DFT results

With transition-state theory on HSE06-D3(BJ)//r2SCAN+rVV10, we obtain for the reaction O-Zr(NMe2)3* + H2 → O-ZrH(NMe2)2* + HNMe2 (co-reactant's ligand exchange; following O-H* + Zr(NMe2)4 → O-Zr(NMe2)3* + HNMe2; the grafted Zr is bonded to one O and one OH of the surface) on α-cristobalite SiO2(101) with 4.9 single silanols per nm² (1.63 nm² cell) (remark: r2SCAN+rVV10 missed its lab check on barriers; the products lie above the transition state; the starting surface has a lower form) a log10 of the reaction rate per free site (s⁻¹) from the gas phase at 1 Torr and 100 °C of -7.6, a log10 of the reaction rate per free site (s⁻¹) from the gas phase at 1 Torr and 200 °C of -5.2, a log10 of the reaction rate per free site (s⁻¹) from the gas phase at 1 Torr and 300 °C of -3.6 and a log10 of the reaction rate per free site (s⁻¹) from the gas phase at 1 Torr and 400 °C of -2.5. With transition-state theory on HSE06-D3(BJ)//r2SCAN+rVV10, we obtain for the reaction Si2H6(g) + H* → Si2H5* + H2(g) (exchange with a surface group; the molecule's Si atom gives one of its own H atoms to the leaving group, and takes the surface's) at a surface Ge atom on H/Ge(001)-(2×1) (2.56 nm² cell) (remark: not checked against measurements) a log10 of the reaction rate per free site in s⁻¹ from the gas at 1 Torr and 300 °C of -11.5, a log10 of the reaction rate per free site in s⁻¹ from the gas at 1 Torr and 400 °C of -9.3, a log10 of the reaction rate per free site in s⁻¹ from the gas at 1 Torr and 500 °C of -7.6, a log10[k(300 °C)/s⁻¹], starting from the adsorbed state of -5.4, a log10[k(400 °C)/s⁻¹], starting from the adsorbed state of -2.6 and a log10[k(500 °C)/s⁻¹], starting from the adsorbed state of -0.4.